crystal	space group	method	longitudinal speed of sound in a polycrystal [km/s]	transverse speed of sound in a polycrystal [km/s]	elastic Debye temperature [K]
Cu$_2$ScY	Fm$\bar{3}$m, No. 225	PET-OMat-S (machine-learned potential)	4.458	2.205	275.8
Cu$_2$Ag$_2$CaSrSi$_4$	C222, No. 21	HSE06 hybrid DFT	5.306	3.070	384.1